Computed values

formula	space group	theory	modulus of rigidity (G) [GPa]	Young's modulus [GPa]	expt.
ordered Sr₀.₂₅Ca₀.₇₅SbS₂F	P1	r²SCAN	10	28	-
ZrN	P-3m1	r2SCAN+rVV10	158	395	ZrN (cubic rocksalt, Fm-3m): shear modulus 157 GPa; ZrN (fcc, Fm-3m): Young's modulus 510 GPa
Ag₅B₂Ti₂	P3̄m1	r²SCAN	56	146	-
B₂IrRh	P6̄m2	r²SCAN	120	319	-
Ca₂Cu₃Zn₁₄	R3̄m	r²SCAN	48	123	-
Al₄O₁₁V₂	P321	r2SCAN+D4	53	128	-
Mg₂Mn₃O₈	C2/m	r²SCAN	60	159	-
Cs₆Ge₆Tl₆Zn	R3̄m	r²SCAN	4	11	-
Nd₆O₂₆Sr₂₁	I4/mmm	r²SCAN	60	150	-
nickel sesquioxide	C2/m	r2SCAN+U	74	185	-
Ba4MgGe2N6	Fddd	r²SCAN	28	74	-
CaCo₆O₁₂	C2/m	r2SCAN+U	49	122	-
C₃Sr₂	I4̄3d	PBEsol	34	86	-
Lu4HfTi3O14	Cm	r2SCAN+U	92	232	-
AgAlP₂S₆	P3̄1c	r2SCAN+rVV10	20	50	-
Bi₃O₃S	R3̄	r²SCAN	25	59	-
Ni2W(CN)8	I4/mcm	r²SCAN	18	47	-
BGaTi₂	P6₃/mmc	PBEsol	74	185	-
MnFe	Pm-3m	r²SCAN	75	185	-
B₄MgMn	Cmmm	r²SCAN	169	392	-
B₄HfSc	Pmma	r²SCAN	233	521	-
chromium dioxide	Pbcn	r2SCAN+rVV10	130	332	-
AcCd₄Mg₂	I4/mmm	r²SCAN	20	52	-
Nb6NiSn	Pm-3	r²SCAN	68	179	-